DFT results

HSE06-D3(BJ)//r²SCAN+rVV10 run on clean Si(001)-(2×1), reaction H2O(g) → OH* + H* (dissociative adsorption) at neighbouring atoms of two dimers in one row (bare Ge and bare Ge), in-plane supercell area 2.36 nm² (remark: not checked against measurements; the adsorbed state is at another site) finished: adsorption energy before reaction (negative if bound) = -0.88 eV
r²SCAN on r²SCAN+rVV10 geometries run on (111) facet of In2O3 in the bixbyite structure, hydroxylated to 3.4 bridging OH per nm², surface In atom (bonded to 5 O, and to O of the adsorbate; 1.7 Å below the adsorbate-free surface's top heavy atom; one of 2 alike) beside the adsorbed product of the step O-H* + MoO2Cl2 → O-MoO2Cl* + HCl, adsorbate coverage of 0.56 per nm² (remark: the product may have lower forms) finished: Bader atomic charge q(In) in the electronic ground state = 1.93 e, Bader atomic charge q(In) in the core-hole final state, hole charge counted = 2.37 e, spread of initial-state In 3d5/2 binding-energy shifts over like sites (maximum minus minimum) = 0.17 eV
PBE0-D3(BJ) run on gaseous Sn(CH2Ph)Cl3 finished: d_Sn-C (central atom-ligand bond) = 2.147 Å, d_Sn-Cl (central atom-ligand bond) = 2.318 Å, q(Sn) of the central atom, IAO = 1.26 e, Bader partial charge on the Sn centre = 1.90 e
r²SCAN run on vacant O site with 2 additional F near the a-SiO2/a-InGaZnO4 interface (model #2), 0.5 Å from interface 2 on the amorphous SiO2 side (remark: one site in one model; includes a wider rearrangement of the stack; not checked against measurements) finished: passivation energy with respect to molecular F2 for EF at midgap of amorphous InGaZnO4 (exothermic < 0) = -6.94 eV, ΔE_rxn for passivation from 2 HF releasing H2 (exothermic negative), at mid-gap EF of amorphous InGaZnO4 = -1.30 eV
LAK on r²SCAN geometries run on amorphous In-Ga-Zn oxide (In:Ga:Zn = 1:3:2), O atom (bonded to 2 In, 1 Ga and 1 Zn; 3.84 Å from the defect) at an O vacancy holding one H (charge -1; as H on metal; the missing O was bonded to 3 Ga; nearest metals Ga at 1.6 Å, Ga at 1.8 Å, Ga at 2.1 Å, Ga at 3.4 Å and Ga at 3.6 Å) (remark: such values missed their lab check; a learned potential made the glass; metals trap two of the electrons, and in HSE06 such forms are almost never as stable as charge +1) finished: ¹⁷O QCC (C_Q) = -2.30 MHz
r²SCAN+rVV10 run on silicon-rich hydrogenated amorphous silicon nitride (SiN:H) with 13% H (modelled as Si52N56H16), reaction Si-H + H2O → Si-OH + H2 of one molecule with one Si-H bond, at one 1.49 Å bond picked as typical, with the attacked Si bonded to 1 H, 1 N and 2 Si, and the leaving H to 1 Si, with the molecule beside it, before it reacts (remark: the glass is a bond-switching model) finished: r(Si_attacked–H_leaving) = 1.49 Å, Si···O separation of the attacked centre and the guest molecule's O = 4.91 Å, distance d(O–H) between the molecule's O and the H being transferred = 0.98 Å, interatomic distance from the departing H to the transferring H = 3.99 Å
transition-state theory on r²SCAN+rVV10 run on clean TiN (100) facet, reaction InCp → C5H4In* + H* (by C-H scission, with the H going to the surface's N; InCp = (cyclopentadienyl)indium), 1.16 nm² slab cell, gas phase at 10 Pa (remark: this method missed its lab check on sticking probabilities; its electronic state is in doubt; with estimated vibrations) finished: log₁₀ of the Arrhenius prefactor for the surface reaction starting from the adsorbed state, in s⁻¹, at 250 °C = 12.4, log10 of the surface reaction rate constant relative to the adsorbed state, k in s⁻¹, T = 250 °C = 2.1
PBE0-D3(BJ)//ωB97X-D3(BJ) run on F⁻ production by DEA to gas-phase SnFBr2 with SnBr2 as the neutral fragment (remark: not checked against measurements) finished: thermodynamic threshold (T = 0 K) = -0.28 eV
scalar-relativistic LDA run on sodium–yttrium neutral-atom pair in isolation, lowest-energy electronic solution found, vs. two non-interacting atoms (remark: not checked against measurements) finished: pair potential V(r) at r = 1.8 Å = 4.281 eV, pair potential V(r) at r = 2 Å = 2.092 eV, pair potential V(r) at r = 2.2 Å = 0.951 eV, pair potential V(r) at r = 2.4 Å = 0.306 eV, pair potential V(r) at r = 2.6 Å = -0.052 eV, pair potential V(r) at r = 2.8 Å = -0.356 eV
r²SCAN+rVV10 run on vacuum-separated Hf0.5Zr0.5O2 (101) slab containing 8 cation layers and constructed from the monoclinic structure (space group P21/c), plane-by-plane Hf/Zr ordering, uncovered surfaces (remark: not checked against measurements; the k-mesh can miss a band edge) finished: bulk-referenced electron affinity (average of the two surfaces) = 1.96 eV
GGA-PBEsol run on cubic Pt3In7 in Im-3m, r2SCAN-optimized geometry finished: Sharvin conductance per unit area through the (001) plane = 0.385 ×10¹⁵ S/m², Sharvin conductance per unit area through the (110) plane = 0.357 ×10¹⁵ S/m², Sharvin conductance per unit area through the (111) plane = 0.362 ×10¹⁵ S/m²
r²SCAN+rVV10 run on otherwise H-covered Si(001)-2×1, band of the symmetric Si-H stretch of SiH3 bonded to Ge (one mode per cell) at the reacting site after the step SiH3CH3(g) → SiH3* + CH3* (at neighbouring atoms of two dimers in one row (bare Ge and bare Ge)), 2.4 nm² cell (remark: not checked against measurements; this method's intensities are noisy on Si and Ge, and weak ones by twofold or more; the product may have lower forms) finished: infrared intensity per cell for polarization perpendicular to the surface = 27 km/mol
r²SCAN with spin–orbit coupling + Boltzmann transport with a constant mean free path run on D019 Mg3Sn, r2SCAN-optimized geometry (remark: the same calculation in r2SCAN missed its lab check; a component's sign depends on the scattering that is assumed) finished: low-field Hall coefficient R0 for H ∥ a at T = 295 K = -2.26 ×10⁻¹⁰ m³/C, RH (ordinary, B → 0, B ∥ c, T = 295 K, negative if electron-like) = -0.867 ×10⁻¹⁰ m³/C, 295 K ordinary Hall coeff. (low field, avg. over directions, − for electrons, + for holes) = -1.79 ×10⁻¹⁰ m³/C
r²SCAN run on am-Ga2O3, O atom (bonded to 4 Ga; 3.26 Å from the defect) at an O vacancy (charge 0; the missing O was bonded to 2 Ga; nearest metals Ga at 1.3 Å, Ga at 1.6 Å, Ga at 3.0 Å, Ga at 3.5 Å and Ga at 3.7 Å) (remark: not checked against measurements; a learned potential made the glass; includes a lasting rearrangement of the glass; with the core hole its sign may differ) finished: initial-state O 1s core-level binding energy shift relative to the O average in the defect-free film = 0.17 eV, initial-state ΔBE(O 1s) vs. the same atom without the defect = -0.03 eV
r²SCAN-D4//ωB97X-D3(BJ) run on gas-phase ion-pair formation e⁻ + AlMe2(GeH3) → AlMe2⁺ + GeH3⁻ + e⁻ (remark: not checked against measurements) finished: thermodynamic threshold (T = 0 K) = 7.51 eV
r²SCAN+rVV10 run on initially bare AlN(10-10), after replacing 1.1 N per nm² by 3 Br each, 0.93 nm² slab cell finished: initial-state mean Bader charge of the surface aluminum atoms that go on to bond 1 added Br = 2.47 e, mean net atomic charge (Bader) after modification, surface Al with 1 added Br neighbours = 2.47 e, mean d(Al–N) of intact back bonds, pre-modification, surface Al receiving 1 added Br = 1.852 Å, ⟨d(Al–N)⟩ of the intact back bonds after modification for surface Al bonded to 1 of the added Br atoms = 1.870 Å
r²SCAN+rVV10 run on Pca2₁ ZrO2, epitaxially strained to the (111) plane of the polar phase at -2% biaxial strain, in its own lowest-energy orientation (remark: not checked against measurements) finished: shortest edge length of the pseudo-cubic unit cell = 5.032 Å, second-longest pseudocubic lattice parameter = 5.045 Å, longest edge of the pseudocubic cell = 5.223 Å
GGA-PBEsol run on cubic RhAl in Pm-3m, random distribution of Cu on the Al sublattice, 6% of Al sites, equivalent to 2.8 per 100 total lattice sites finished: N(EF) = 0.15 states/(eV atom)
r²SCAN with spin–orbit coupling + Boltzmann transport with a constant mean free path run on Mg2Ir5BeB2 in P4/mbm, r2SCAN structure (remark: the same calculation in r2SCAN missed its lab check; may not be converged; so anisotropic that a polycrystal's value can lie far from the mean) finished: 295 K Hall concentration (unsigned, from the mean Hall coefficient) = 2.28 ×10²² cm⁻³, Hall-effect mobility at 295 K per nm of carrier mean free path = 1.96 cm² V⁻¹ s⁻¹
ωB97M-V//ωB97X-D3(BJ) run on gaseous Mo(NH2)2, name: diamidomolybdenum finished: Mo 5s character of the vertically ionized orbital = 41 %, Mo 4d character of the vertically ionized orbital = 38 %, N 2p character of the vertically ionized orbital = 16 %, residual weight of the vertically ionized orbital after projecting out the occupied free-atom shells = 6 %, root-mean-square radius of the orbital emptied on vertical ionisation = 1.7 Å
PBE0-D3(BJ)//ωB97X-D3(BJ) run on process PbF2(g) + e⁻ → PbF(g) + F⁺(g) + 2e⁻ (remark: not checked against measurements) finished: thermodynamic threshold (T = 0 K) = 21.76 eV
scalar-relativistic r²SCAN run on hydrogen–krypton neutral-atom pair in isolation, classical trajectories on the repulsive branch of the lowest potential curve found, at the stated c.m. energy (remark: not checked against measurements) finished: MTCS at 100 eV = 1.01 Å², MTCS at 300 eV = 0.433 Å², MTCS at 1000 eV = 0.146 Å², MTCS at 3000 eV = 0.0465 Å²
rev-vdW-DF2 run on the reaction CH2CHCHC* → CHCHCHC* + H* on Si-terminated C54-TiSi2(111) (remark: this method missed its lab check; the surface itself rearranges) finished: activation energy (Ea) relative to the adsorbed reactant state = 0.84 eV
r²SCAN+rVV10 run on SrF2(111), ligand transfer F* + Al(CH3)3 → CH3* + AlF(CH3)2, which hands CH3 to a top Sr atom (originally bonded to 7 F), 1.29 nm² cell (remark: the ligand ends on another atom) finished: zero-point vibrational energy correction to the overall reaction energy, separated reactants to separated products = -0.03 eV